Crystal, Case, Method, Remark, Fractional surface coverage by the molecules' van der Waals spheres, "Maximum gap diameter, d_max [Å]", Average elevation of the molecules' outermost atoms above the surface [Å]
bare W(110), "inhibitor layer of FC6H4NH2 (bound by FC6H4NH2 → C6H5NF* + ½ H2), 1.48 nm² cell, 0.7 molecules per nm²", r2SCAN+rVV10, -, 0.27, 7.9, 3.1
a-SiO2 with an OH site density of 4.1 sites/nm², "inhibitor layer of trimethoxy(phenyl)silane (bound by SiPh(OMe)3 + H* → SiC8H11O2* + CH4O), in-plane cell area 1.45 nm², areal density of 0.7 molecules/nm²", r2SCAN+rVV10, one patch of a glass that a learned potential made; the slab has a lower form; this layer may not form, 0.32, 8.3, 4.9
bare C54 TiSi2(001) surface, "inhibitor layer of bis(dimethylamino)dimethylsilane (bound by SiMe2(NMe2)2 → SiC4H12N* + C2H6N*), in-plane cell area 1.57 nm², areal density of 0.6 molecules/nm²", r2SCAN+rVV10, the slab has a lower form, 0.41, 7.0, 4.3
bare Ru(0001), "inhibitor layer of acetylacetone (enol) (bound by Hacac → C5H7O2* + ½ H2), 1.57 nm² cell, 0.6 molecules per nm²", r2SCAN+rVV10, -, 0.25, 8.7, 3.7
clean Cu(111) surface, "inhibitor layer of p-toluidine (bound by toluidine → C7H8N* + ½ H2), in-plane cell area 1.48 nm², areal density of 0.7 molecules/nm²", r2SCAN+rVV10, -, 0.29, 7.5, 4.5
bare Pt(111), "inhibitor layer of butylphosphonic acid (bound by BuPO3H2 → PC4H10O3* + ½ H2), 1.67 nm² cell, 0.6 molecules per nm²", r2SCAN+rVV10, -, 0.24, 8.9, 4.7
"wurtzite-structure (B4) CoO(0001) with 5.7 bridging OH per nm², standing in for the native oxide of cobalt", "inhibitor layer of (dimethylamino)trimethylsilane (bound by SiMe3(NMe2) + H* → SiC3H9* + C2H7N), in-plane cell area 1.40 nm², areal density of 0.7 molecules/nm²", r2SCAN+rVV10, this layer may not form, 0.23, 7.4, 3.6
a-HfO2 with an OH site density of 6.7 sites/nm², "inhibitor layer of hexafluoroacetylacetone (enol) (bound by Hhfac + OH* → C5HO2F6* + H2O), in-plane cell area 1.19 nm², areal density of 0.8 molecules/nm²", r2SCAN+rVV10, one patch of a glass that a learned potential made, 0.32, 6.4, 2.9
amorphous Al2O3 with 7.2 OH per nm², "inhibitor layer of pivalic acid (bound by tBuCOOH + OH* → C5H9O2* + H2O), 1.11 nm² cell, 0.9 molecules per nm²", r2SCAN+rVV10, one patch of a glass that a learned potential made; the slab has a lower form, 0.27, 8.4, 3.3
"TiN (100), bare", "inhibitor layer of trimethoxy(phenyl)silane (bound by SiPh(OMe)3 → SiC8H11O2* + CH3O*), in-plane cell area 1.78 nm², areal density of 0.6 molecules/nm²", r2SCAN+rVV10, -, 0.41, 8.5, 4.1
bare Mo(110), "inhibitor layer of chlorotrimethylsilane (bound by SiMe3Cl → SiC3H9* + Cl*), 1.54 nm² cell, 0.7 molecules per nm²", r2SCAN+rVV10, its electronic state is in doubt, 0.28, 7.9, 3.5
"disordered RuO2 layer on Ru(0001), with 3.8 OH per nm² (a model of ruthenium's native oxide)", "inhibitor layer of acetic acid (bound by AcOH + OH* → C2H3O2* + H2O), 1.57 nm² cell, 0.6 molecules per nm²", r2SCAN+rVV10, one patch of a glass that a learned potential made; sensitive to the site, 0.11, 11.2, 2.1